DFT results

* hydroxylated m-ZrO2(-111) with 4.5 bridging OH/nm², reaction O-H* + Zr(NMe2)4 → O-Zr(NMe2)3* + HNMe2 (Zr(NMe2)4 = tetrakis(dimethylamido)zirconium) at a full inhibitor layer of (dimethylamino)trimethylsilane (bound by SiMe3(NMe2) + H* → SiC3H9* + C2H7N; 3.0 per nm²), surface cell area 1.33 nm²: ωB97M-V//r2SCAN+rVV10 (remark: not checked against measurements) reaction energy from the separated reactants to the adsorbed products 2.41 eV, net reaction energy with reactants and products at infinite separation 1.18 eV
* Si(001)/Si4O5N2 system, Si dangling bond (backed by three Si, a model of the Pb1 centre) near the interface, 1.0 Å into the Si from interface 2, total charge 0, reaction: Si-H + H2O → Si-OH + H2: RPBE + transition-state theory with a kT/h prefactor (remark: one path at one site in one model; the bonds that change differ from those named; not checked against measurements) log10 of the ZPE-corrected forward rate constant in s⁻¹ at 125 °C -10.9, log10 of the ZPE-corrected forward rate constant in s⁻¹ at 400 °C -1.0
* amorphous TiO2 surface bearing 4.1 OH groups per nm², reaction O-[C3H9Si]* + HfCl4 → O-HfCl3* + [C3H9Si]Cl at a full inhibitor layer of (dimethylamino)trimethylsilane (bound by SiMe3(NMe2) + H* → SiC3H9* + C2H7N; 3.4 per nm²), surface cell area 1.46 nm²: ωB97M-V//r2SCAN+rVV10 (remark: not checked against measurements; one patch of a glass that a learned potential made; the top may be a constrained point on the way into the layer) ETS relative to the separated reactants -0.16 eV
* surface reaction SiH2Cl2_ads → SiHCl2_ads + H_ads on single-crystal Co(0001): optB88-vdW//rev-vdW-DF2 (remark: the same calculation in rev-vdW-DF2 missed its lab check; it probably has a faster way to split; no saddle was found on the path; a reactant or product has no intact minimum; further bonds break past the saddle) apparent barrier along the proposed path, referenced to the gas-phase reactant -0.41 eV
* amorphous phase of In-Ga-Zn-O with 3:1:1 cation stoichiometry, In atom (bonded to 6 O; 2.65 Å from the defect) at interstitial H (charge +1; as a hydroxyl; nearest metals Zn at 2.5 Å, In at 2.7 Å, Zn at 2.7 Å, In at 2.8 Å and Zn at 2.8 Å): DFT (r2SCAN) (remark: such values missed their lab check, which had only other elements; a learned potential made the glass) ¹¹⁵In quadrupole coupling C_Q (eQV_zz/h) 142 MHz, asymmetry ηQ of the quadrupole coupling tensor 0.80
* aqueous cleavage of the Si-Si bond of SiH(OH)-SiH2 in the ring SiH(OH)(SiH2)3 (a cluster model of amorphous silicon) by F⁻, with 3 extra explicit water molecules and 1 M etchant, via an associative route: ωB97M-V/SMD//B3LYP-D4 (remark: this method missed its lab check) gas-phase electronic energy component of the Gibbs free energy of activation at 25 °C -118.0 kJ/mol, implicit solvation term in ΔG‡ (25 °C) 81.1 kJ/mol, zero-point correction to the Gibbs free energy barrier at 25 °C 12.4 kJ/mol, thermal enthalpy part of the Gibbs energy barrier at 25 °C -3.0 kJ/mol, entropic contribution (−TΔS‡) to the Gibbs free energy of activation at 25 °C 61.8 kJ/mol
* gas-phase reaction TaCl5 + H2O → TaCl4(OH) + HCl: transition-state theory on ωB97M-V//PBE0-D3(BJ) (remark: not checked against measurements; the barrier from the reactants' complex may be much higher) log10(k′/s⁻¹), with k′ the pseudo-first-order rate constant at 100 Pa co-reactant and 200 °C 2.1, log10(k′/s⁻¹), with k′ the pseudo-first-order rate constant at 100 Pa co-reactant and 300 °C 2.3, log10(k′/s⁻¹), with k′ the pseudo-first-order rate constant at 100 Pa co-reactant and 400 °C 2.4
* a single Al adatom at an A step (with a square microfacet), with Si in every second site of its edge, of Al(111): transition-state theory on RPBE with r2SCAN+rVV10's prefactor (remark: the same calculation in r2SCAN+rVV10 missed its lab check on barriers; the adatom is metastable, as it's lower once it enters or rearranges the surface; the added element's arrangement is assumed) hopping rate per path along the step edge, at its foot, at 25 °C 340000 s⁻¹, hopping rate per path along the step edge, at its foot, at 100 °C 9.9e+06 s⁻¹, hopping rate per path along the step edge, at its foot, at 250 °C 4.7e+08 s⁻¹, hopping rate per path along the step edge, at its foot, at 400 °C 4e+09 s⁻¹
* reaction of [Mo(H2O)6]³⁺ with H2PO4⁻ in water to give [Mo(H2PO4)(H2O)5]²⁺ and H2O, ligand, in any protonation state: phosphate: LC-ωPBE-D3(BJ)/SMD//B3LYP-D4 with no outer waters (remark: the same calculation in ωB97M-V/SMD missed its lab check; the method's mean absolute error on like measurements is 8.8 log units) lg K for complex formation at 25 °C 10.5
* slab model of the antipolar orthorhombic Pbca Hf0.5Zr0.5O2 (100) surface (free-standing, 6 cation layers), Miller indices referred to a 10.0 × 5.2 × 5.1 Å cell, alternating Hf and Zr planes, 4 H2O adsorbed per 27 Å² cell on each surface: PBEsol on r2SCAN+rVV10 geometries (remark: the same calculation in r2SCAN+rVV10 missed its lab check) surface formation energy (mean of both faces, relative to the crystal and free H2O at 0 K) -1.06 J m-2, average adsorption energy E_ads per H2O molecule, referenced to the clean slab (negative if favourable) -1.194 eV
* clean (001)-oriented C54 TiSi2 surface, C atom (bonded to 3 F and C; C-F 1.34 to 1.35 Å, C-C 1.52 Å) of intact adsorbed hexafluoroacetylacetone (enol), 0.64 nm⁻² coverage: PBEsol ΔSCF on r2SCAN+rVV10 geometries (remark: not checked against measurements; the thin slab distorts; the surface is metastable, as it has a lower form) core-level C 1s binding-energy shift (relative to C bonded to 3 F and C in gaseous Hhfac, 1.32, 1.34, 1.35 and 1.54 Å from its heavy neighbours, after adding the adsorbate-free surface's work function) -2.57 eV
* hydroxylated α-Al2O3(0001) surface with 15.3 bridging OH groups per nm², band of the antisymmetric deformation of CH3 bonded to O (6 modes per cell) at the reacting site after the step O-H* + Hf(OMe)4 → O-Hf(OMe)3* + MeOH, 1.4 nm² surface cell: rev-vdW-DF2 (remark: such values missed their lab check in r2SCAN+rVV10; the product may have lower forms) ω_harm (intensity-weighted mean) 1440 cm^-1